DFT results

Task: estimate the PBEsol result for the solute Mo on the (0001) surface of Ru (space group P63/mmc) (unreconstructed, with the A step (close-packed, with a square microfacet), on the vicinal (01-19) surface with terraces 10.5 Å wide on average, between A and B steps in turn, one Mo per 8.1 Å of step, with Mo in place of a top-layer Ru atom at the step's foot).
Answer: Mo magnetic moment 0.0 μB